Calculated properties

Q: What does PBEsol give for the band of the antisymmetric Si-H stretch of SiH2 bonded to Ge and Si (one mode per cell) at the reacting site before the step SiH2* → SiH* + H* (bridging neighbouring atoms of two dimers in one row (Si and Ge)) on Si(001)-2×1 without spectator adsorbates (in-plane cell area of 2.4 nm²)?
A: The vibrational frequency in the harmonic approximation is 2107 cm-1.